Q: What does r2SCAN meta-GGA give for KPdPaS3 (Cmcm)?
A: The elastic constant C11 is 116 GPa, the elastic constant C12 is 22.6 GPa, the elastic constant C13 is 9.1 GPa, the elastic constant C22 is 42.8 GPa, the elastic constant C23 is 20.9 GPa and the elastic constant C33 is 141 GPa.

Task: estimate the r²SCAN+rVV10 result for NbBS (P-3m1).
Answer: closest B–B contact distance 1.85 Å, closest Nb–B contact distance 2.43 Å and closest Nb–S contact distance 2.47 Å

Task: estimate the r2SCAN meta-GGA result for GaTi2C (R3m).
Answer: titanium 3d density of states at the Fermi energy per eV per titanium atom 0.43, gallium 4s density of states at the Fermi energy per eV per gallium atom 0.028, gallium 4p density of states at the Fermi energy per eV per gallium atom 0.12 and carbon 2p density of states at the Fermi energy per eV per carbon atom 0.023

Q: What does r²SCAN+rVV10 give for InYTl2Br6 (R3)?
A: The Bader partial charge averaged over Tl sites is 0.72 e, the Bader partial charge averaged over Y sites is 2.08 e, the Bader partial charge averaged over In sites is 0.75 e and the Bader partial charge averaged over Br sites is -0.71 e.